Cd3S2Te (space group P3m1, trigonal), -3% biaxial strain in the (0001) plane, indexed on the ordered cell by LDA → unit-cell parameter a 4.100 angstrom, length of lattice vector c 10.70 angstrom
ZrSSe (space group Imma), (110) surface, 10.7 Å film by GGA-PBE → EA 5.18 eV
GaAlB3N5 (space group R3m, rhombohedral), oxygen dopant on a nitrogen site (O_N) (site 3 of 5), x_O = 20% by GGA-PBEsol → unit-cell parameter a 2.752 angstrom, length of lattice vector c 40.06 angstrom, average distance from the dopant site to its 4 nearest neighbors 1.980 angstrom, relative variation of the volume per atom 11.91 %
antifluorite Mg2Ge (space group Fm-3m), (111) surface, 11.0 Å film by HSE06@PBE → EA 2.56 eV
Ti3VSi2Ge2 (space group Pmmm, orthorhombic), aluminum dopant on a germanium site (Al_Ge), sublattice concentration 1/8 by r²SCAN → D(E) averaged from about 0.4 eV below to about 0.4 eV above EF 0.604 states/eV per atom
ScCu2N2I (space group P-6m2), (11-20) surface, 4.8 Å film by r²SCAN → D(E) averaged from about 0.2 eV below to about 0.2 eV above EF 0.783 states/eV per atom
Ta4ZnNiSe10, freestanding sheet by GGA-PBE → D(E) averaged from about 0.4 eV below to about 0.4 eV above EF 0.422 states/eV per atom, enthalpy of mixing from the two-dimensional end members Ta2NiSe5 and Ta2ZnSe5 of the same structure type 13.27 meV per atom
TiNbO4 (space group I-4m2, tetragonal) by CHGNet 0.3.0 (machine-learned potential) → cell volume per atom 12.6 Å³ per atom
B4 MgS, (10-10)-oriented surface, 3.5 Å thin film by HSE06@PBE → calculated Eg (direct) 4.784 eV
HfWN2 (space group P-3m1, trigonal), (10-10)-oriented surface, 10.1 Å thin film by GGA-PBEsol → ⟨dNN⟩ 2.102 angstrom, z_max − z_min of the slab's atomic positions 8.427 angstrom, shortest interatomic distance d_min 2.051 angstrom
ZrCo2 (space group Fd-3m, cubic), aluminum dopant on a cobalt site (Al_Co), sublattice concentration 1/16 by SevenNet-0 (machine-learned potential) → energy of substitution -0.71 eV
tetragonal SnO, freestanding sheet, 1L by r2SCAN+rVV10 → E_f -1.34 eV atom⁻¹